r2SCAN+rVV10 gives Cd₃K₂Te₄ [P-3m1, No. 164] a computed band gap of 1.60 eV. In the lab, Cd3K2Te4 (phase not stated) shows a band gap of 2.26 eV. DFT (r2SCAN) gives the (001) surface of N₄H₁₆KMgZn₆In₂F₂₁ [P1, No. 1] a surface energy of 0.42 J/m². DFT (r2SCAN) predicts that the (012) surface of PtTaSi [Pnma, No. 62] has a surface energy of 2.08 J/m². r2SCAN+rVV10 predicts that Be₂Y [P6/mmm, No. 191] has a magnetic moment of 0.00 μB per atom. DFT (r2SCAN) gives Ca5LaCoGe5 [P21/m] a formation energy of -0.62 eV per atom. DFT (r2SCAN) predicts that GdSi₂₃O₄₇F [P1, No. 1] has a computed band gap of 5.43 eV. DFT (r2SCAN) predicts that Sc₉Cs₂Te₁₂ [P-31m, No. 162] has a surface energy of the lowest termination of the easiest face of 0.21 J/m². DFT (r2SCAN) gives GaTi₄Hf₂CsSi₉Te₂ [P-4m2, No. 115] a shear modulus of 71 GPa and a Young's modulus of 170 GPa.